According to r2SCAN+rVV10, GeCl₄ on a clean silicon (100) surface, p(2×2) reconstruction with asymmetric (buckled) dimers (molecular adsorption, coverage 0.85 nm⁻²) (remark: at best metastable, as a reacted form is lower in r2SCAN+rVV10) has a nearest nonbonded approach of adsorbate Cl to surface Si of 3.09 Å and a largest change in Ge–Cl bond distance upon adsorption of 0.024 Å. At the r2SCAN+rVV10 level, SiCl4 adsorbed on α-cristobalite SiO2(101) with 4.9 Si-H per nm² (coverage 0.61 per nm², intact) shows a nearest nonbonded approach of adsorbate Cl to surface Si of 3.71 Å and a largest change in Si–Cl bond distance upon adsorption of 0.001 Å. According to r2SCAN+rVV10, clean Si₀.₅Ge₀.₅(100)-p(2×2) with buckled dimers and adsorbed SiHCl₃ (molecular adsorption, coverage 0.82 nm⁻²) (remark: one random arrangement of the alloy; at best metastable, as a reacted form is lower in r2SCAN+rVV10) has a nearest nonbonded approach of adsorbate Cl to surface Si of 2.99 Å, a largest change in Si–Cl bond distance upon adsorption of 0.029 Å and a largest change in Si–H bond distance upon adsorption of 0.000 Å. According to r2SCAN+rVV10, SiMeCl3 adsorbed on bare CoSi2(111), ending in a Si-Co-Si trilayer (molecular adsorption, coverage 0.91 nm⁻²) (remark: at best metastable, as a reacted form is lower in r2SCAN+rVV10) has a nearest nonbonded approach of adsorbate Cl to surface Si of 3.81 Å, a largest change in Si–Cl bond distance upon adsorption of 0.006 Å, a largest change in Si–C bond distance upon adsorption of -0.003 Å and a largest change in C–H bond distance upon adsorption of 0.002 Å.